First-principles data

| formula | space group | system | functional | result |
|---|---|---|---|---|
| SrZnSi | P6₃/mmc | - | DFT (LDA) | volume per atom 22.4 Å³ per atom |
| MAX-phase chromium germanium carbide(101̄2) | - | - | DFT-PBEsol | surface energy γ 1.87 J/m^2 |
| SrCa2SiO5 | I4/mcm | - | DFT-r2SCAN | shear elastic modulus 69 GPa; Young's modulus (Y) 169 GPa |
| NaIr₄GaAl₂Ge | P4/nmm | - | r2SCAN+rVV10 | mass per unit volume 11.80 g cm⁻³; E_compound − E_competing phases 41 meV atom⁻¹; cohesive energy 5.76 eV per atom; electronic density of states at the Fermi level N(EF) 0.19 per eV per atom |
| NiAs-type magnesium selenide | - | - | r2SCAN+U, scaled to measurement | r2SCAN+U-derived photon energy of Mn(II) emission 1.85 eV |
| hexagonal Laves phase MgIr₂ | - | face: (0 0 1) | r2SCAN, with faces that a learned potential relaxed and DFT didn't | E_form of a 5 nm particle from MLFF-relaxed slabs not re-relaxed in DFT -0.037 eV per atom |
| RaZn₂As₂ | I4/mmm | - | DFT-HSE06 | calculated smallest direct band-gap energy Eg,dir 0.95 eV; bandgap calculated with spin–orbit coupling (SOC) 0.32 eV |
| C2F4 | P21/c | - | rev-vdW-DF2 | volume per atom 12.9 Å³ per atom |
| Zn2PI | I-42d | - | DFT-HSE06 | calculated band gap 2.84 eV |
| ScCo2Si2 | I4/mmm | - | DFT-r2SCAN | √⟨v_F²⟩ 4.60 10⁵ m/s |
| Ba₂FeS₄ | P1̄ | - | DFT-HSE06 | calculated smallest direct band-gap energy Eg,dir 2.35 eV |
| NbVO₅ | P4/n | - | DFT-r2SCAN | weighted surface energy of the Wulff shape 0.55 J/m^2; dominant facet family's share of the equilibrium crystal shape (ECS) area 43 %; flatness of the equilibrium crystal habit 2.06; elongation ratio of the Wulff shape 1; sphericity of the Wulff shape 0.84; formation energy of a 5 nm nanoparticle -2.646 eV per atom |
| Ag₂CdSnSe₂S₂ | P2/m | - | DFT-HSE06 | calculated band gap 0.00 eV |
| CaW₆O₁₂(101̄1) | R3̄ | - | DFT-r2SCAN | ionization potential 5.55 eV |
| Cs₂Sr₄Te₅ | P3̄m1 | - | r2SCAN+rVV10 | E_form -1.73 eV per atom |
| LiGaTi2N4 | I-4 | - | DFT-HSE06 | volume per atom 11.7 Å³ per atom |